Computed values

crystal; space group; case; functional; remark; result; measured
MgAlCH; P4/mmm; -0.75% uniaxial strain along [110]; PBEsol; -; "electronic DOS in a window of about ±0.2 eV centered on the Fermi energy 0.112 states/eV per atom; ΔE vs. the undeformed cell 0.290 meV/atom; uniaxial stress (tension positive) -1.153 GPa"; -
Sr2RuTiO6; P4/mmm; -0.8% biaxial strain in the (001) plane; LDA; -; "electronic DOS in a window of about ±0.2 eV centered on the Fermi energy 0.364 states/eV per atom; spin polarization near the Fermi level 11.61 %"; -
HfPbGe₂; #115; -; rSCAN; doubtful; electronic DOS in a window of about ±0.2 eV centered on the Fermi energy 0.160 states/eV per atom; -
L10 TiGa; -; at 3 GPa; PW91; -; "electronic DOS in a window of about ±0.2 eV centered on the Fermi energy 0.702 states/eV per atom; average Fermi velocity 4.234 10⁵ m/s"; -
CuCl2; P4/mmm; -; PBE+D3(BJ); doubtful; electronic DOS in a window of about ±0.2 eV centered on the Fermi energy 0.561 states/eV per atom; -
gamma-CuTi-type ZrAg; -; -; rev-vdW-DF2; -; "electronic DOS in a window of about ±0.2 eV centered on the Fermi energy 0.560 states/eV per atom; average Fermi velocity 4.977 10⁵ m/s"; -
ZrWGa₆; #12; -1% biaxial strain in the (010) plane; PBE; -; "electronic DOS in a window of about ±0.2 eV centered on the Fermi energy 0.378 states/eV per atom; ΔE vs. the undeformed cell 2.309 meV/atom; mean in-plane stress (negative in compression) -2.145 GPa"; -
LiCaGa; P-6m2; -; WC; -; electronic DOS in a window of about ±0.2 eV centered on the Fermi energy 0.830 states/eV per atom; -
Ba₂AuGaO₄; #123; -; r²SCAN; -; electronic DOS in a window of about ±0.2 eV centered on the Fermi energy 0.143 states/eV per atom; -
2H-NbS₂; #194; at 0.5 GPa; GFN1-xTB (tight binding); doubtful: it relaxed to a cell whose proportions differ from the given one's by over 8%; electronic DOS in a window of about ±0.2 eV centered on the Fermi energy 1.441 states/eV per atom; -
LiAg7; Fm-3m; +1.6% uniaxial strain along [110], other dimensions held; RPBE; -; electronic DOS in a window of about ±0.2 eV centered on the Fermi energy 0.273 states/eV per atom; -
VPt2Se4Te2; P-3m1; at 6 GPa; LDA; -; "electronic DOS in a window of about ±0.2 eV centered on the Fermi energy 0.462 states/eV per atom; spin polarization near the Fermi level 67.96 %; largest on-site spin moment 1.494 μ_B"; -
rock salt TiN; #225; +2% biaxial strain in the (001) plane, other dimensions held; SCAN; -; "electronic DOS in a window of about ±0.2 eV centered on the Fermi energy 0.439 states/eV per atom; average Fermi velocity 6.904 10⁵ m/s"; -
PdSn4; Ccce; on the lattice of AuSn4; vdW-DF-C09; -; electronic DOS in a window of about ±0.2 eV centered on the Fermi energy 0.435 states/eV per atom; -
NiSb₂; #58; +1.2% biaxial strain in the (001) plane; PBE; -; "electronic DOS in a window of about ±0.2 eV centered on the Fermi energy 0.454 states/eV per atom; mean in-plane stress (negative in compression) 1.724 GPa"; -
Mo₂Pt₃; #164; on the lattice of Mo2Ru3; PW91; -; electronic DOS in a window of about ±0.2 eV centered on the Fermi energy 1.305 states/eV per atom; -
NaCuAs; #194; -; PBE; -; "electronic DOS in a window of about ±0.2 eV centered on the Fermi energy 0.646 states/eV per atom; modulus of rigidity (Hill average) 19.32 GPa; isotropic Young's modulus in the Voigt–Reuss–Hill (VRH) scheme 50.03 GPa; elastic modulus C11 115.2 GPa; elastic modulus C12 58.51 GPa; elastic modulus C13 14.97 GPa"; -
TiAl; #156; -; r²SCAN; -; electronic DOS in a window of about ±0.2 eV centered on the Fermi energy 0.811 states/eV per atom; -
fcc Au; -; +0.8% biaxial strain in the (001) plane; PBE; -; "electronic DOS in a window of about ±0.2 eV centered on the Fermi energy 0.282 states/eV per atom; average Fermi velocity 13.47 10⁵ m/s"; -
WRuIr₂; #25; +1% uniaxial strain along [001]; r²SCAN+rVV10; -; "electronic DOS in a window of about ±0.2 eV centered on the Fermi energy 0.532 states/eV per atom; average Fermi velocity 5.349 10⁵ m/s"; -
CoPt₂NiSi₄; #6; +4.5% shear strain between [001] and [010]; PBEsol; -; "electronic DOS in a window of about ±0.2 eV centered on the Fermi energy 0.261 states/eV per atom; ΔE vs. the undeformed cell 9.686 meV/atom; τ 5.216 GPa"; -
TiWGe; #189; -1% biaxial strain in the (11-20) plane; revPBE; -; electronic DOS in a window of about ±0.2 eV centered on the Fermi energy 0.835 states/eV per atom; -
ScRuFe₂O₆; #146; +2.25% shear strain between [0001] and [11-20]; PBEsol; doubtful; "electronic DOS in a window of about ±0.2 eV centered on the Fermi energy 0.391 states/eV per atom; spin polarization near the Fermi level -65.84 %"; -
LuNbSe₄; -; isolated sheet, +1.5% uniaxial strain in its plane, at right angles to a shortest lattice vector, other dimensions held; PBE; -; "electronic DOS in a window of about ±0.2 eV centered on the Fermi energy 0.153 states/eV per atom; ΔE vs. the undeformed cell 1.494 meV/atom; σ2D (uniaxial, tensile positive) 0.801 N/m"; -
ordered NbW₀.₅Mo₁.₅; #35; -; r²SCAN; -; electronic DOS in a window of about ±0.2 eV centered on the Fermi energy 0.507 states/eV per atom; -
cubic perovskite BaRuO₃; -; -; rSCAN; -; "electronic DOS in a window of about ±0.2 eV centered on the Fermi energy 0.247 states/eV per atom; spin polarization near the Fermi level -49.42 %; largest on-site spin moment 1.624 μ_B"; -
Co₃Fe₂Ni; #25; -; r²SCAN; -; "electronic DOS in a window of about ±0.2 eV centered on the Fermi energy 0.821 states/eV per atom; spin polarization near the Fermi level -69.62 %; largest on-site spin moment 2.865 μ_B"; -
Mn₃ZnN; #221; -; SCAN; not the ground state; "electronic DOS in a window of about ±0.2 eV centered on the Fermi energy 0.354 states/eV per atom; spin polarization near the Fermi level -52.19 %; largest on-site spin moment 3.424 μ_B"; ordered moment 1 μB (cubic, for Mn, 4.2 K, Mn II site)
Mg₂Zn; #139; -; PBEsol; -; "electronic DOS in a window of about ±0.2 eV centered on the Fermi energy 0.327 states/eV per atom; average Fermi velocity 11.65 10⁵ m/s"; -
AuCuCl₂; #123; on the lattice of AgCuCl2; AM05; doubtful; electronic DOS in a window of about ±0.2 eV centered on the Fermi energy 0.154 states/eV per atom; -
CuIn; R-3m; at 20 GPa; r²SCAN; -; "electronic DOS in a window of about ±0.2 eV centered on the Fermi energy 0.317 states/eV per atom; average Fermi velocity 11.89 10⁵ m/s"; -
SnCdSe₂; #123; +2.4% uniaxial strain along [001]; r²SCAN; doubtful: the differences between the cells may be largely numerical noise or rounding; electronic DOS in a window of about ±0.2 eV centered on the Fermi energy 0.178 states/eV per atom; -